Calculated properties

Formula	Symmetry	System	Functional	Remark	Result
CuPd3Ba3	-	slab cut parallel to the (001) plane, ca. 15 Å thick, in the ordered crystal's own setting, outermost Pd sites occupied by Pt	DFT-r2SCAN	-	WF 2.23 eV
VMoS3Se	Pmm2	neutral vanadium vacancy defect (next to 2 S and 4 Se), 24 atoms/cell	DFT (LDA)	-	density of states within about 0.4 eV of the Fermi energy 0.561 states/eV per atom
PtFe2Ta	I-4m2	-	MACE-MPA-0 (machine-learned potential)	-	elastic constant C44 106.0 GPa; Poisson's ratio (Voigt–Reuss–Hill average) 0.341
MnBi2PdO6	R3	Fe incorporated on the Mn sublattice, 1 out of 4	MS-B86bl	not the ground state; doubtful: the moment doesn't fit the electron count, so bands are partly filled on this k-mesh	net spin magnetic moment per cell 13.67 μB; highest spin magnetic moment among all atomic sites 3.663 μB
AlCoCu	P-62m	-	revTPSS	-	net magnetization 0.26 μ_B/atom
Mg3SeTe2	Cc	(010) slab, film 6.7 angstroms in thickness	HSEsol	-	ionization potential (IP) 6.15 eV
MoAs2 (molybdenum diarsenide)	Cmc21	(100) slab, film 9.7 angstroms in thickness	r²SCAN+SOC	doubtful: it includes the strain energy of another functional's geometry	E_surf 1.89 J m-2
MoW5Ta2N8	P1	C incorporated on the N sublattice (site 8 of 8), 1 out of 16	DFT-HSE06	doubtful: the cell isn't fully relaxed	density of states within about 0.4 eV of the Fermi energy 0.263 states/eV per atom
BiSnAu2	Pmmn	(100) slab, film 4.4 angstroms in thickness	HISS+SOC	-	WF 4.36 eV
MgHN	Ama2	(110) slab, film 8.8 angstroms in thickness	PET-OMat-S+D3(BJ) (machine-learned potential)	-	E_surf 1.29 J m-2
Hf2ZrPt3Al3	Amm2	-	DFT-HSE06	doubtful: it includes the strain energy of another functional's geometry	energy relative to the composition-weighted average of HfPtAl and ZrPtAl in their P-62m forms 3.857 meV atom⁻¹
Au3BaSi	C2/m	Hf incorporated on the Ba sublattice, 1 out of 6	MACE-MPA-0 (machine-learned potential)	-	ΔE_sub 2.31 eV
Al3In2PAs4	P1	Si incorporated on the P sublattice, 1 out of 4	DFT-r2SCAN	-	ΔE_sub 2.39 eV
Al2PdLa2	C2/m	Ga incorporated on the Al sublattice (4-fold site), 1 out of 12	MS-B86bl	doubtful: it includes the strain energy of another functional's geometry	ΔE_sub -0.19 eV
Ti4SiN2	Cmcm	neutral Ti on the Si site, 42 atoms/cell	vdW-DF-cx	-	density of states within about 0.4 eV of the Fermi energy 0.563 states/eV per atom
PH4I	P4/nmm	Ge incorporated on the P sublattice, 1 out of 8	r²SCAN+D3(BJ)	-	net spin magnetic moment per cell 0.997 μB; highest spin magnetic moment among all atomic sites 0.083 μB
Pt5RhV2	Pbam	Ni incorporated on the Pt sublattice (site 1 of 3), 1 out of 20	DFT-PBEsol	-	density of states within about 0.4 eV of the Fermi energy 1.050 states/eV per atom; spin polarisation near the Fermi level 54.27 %; net spin magnetic moment per cell 7.053 μB; highest spin magnetic moment among all atomic sites 1.197 μB
Ag9Mg2Sr	R-3m	neutral Mg vacancy defect, 48-atom supercell, referenced to the pure elements	PET-MAD-S 1.6 (machine-learned potential)	-	ΔEf 1.49 eV
RhAuCuZn	F-43m	neutral Zn vacancy, 32-atom cell, from the pure elements	DFT-r2SCAN	-	ΔEf 1.98 eV
Sn4GeSi3	P1	neutral Ge vacancy, 32-atom cell	vdW-DF-cx	-	density of states within about 0.4 eV of the Fermi energy 0.204 states/eV per atom
RhKCs2F6	Fm-3m	neutral Cs on the K site, 40-atom supercell, referenced to the pure elements	vdW-DF2	doubtful: it includes the strain energy of another functional's geometry	ΔEf 1.75 eV
AlGa3In4Se8	P-42m	neutral In vacancy defect, 32-atom supercell, referenced to the pure elements	DFT (LDA)	doubtful: it includes the strain energy of another functional's geometry	ΔEf 1.39 eV
Rh4La2MgSi3	P-4m2	neutral Rh on the Si site (5-fold site), 30-atom supercell, referenced to the pure elements	PET-OMat-S (machine-learned potential)	-	ΔEf 1.98 eV
V2Ti2GeSi	P4mm	Hf incorporated on the vanadium sublattice, 1 out of 8	DFT (LDA)	-	density of states within about 0.4 eV of the Fermi energy 0.653 states/eV per atom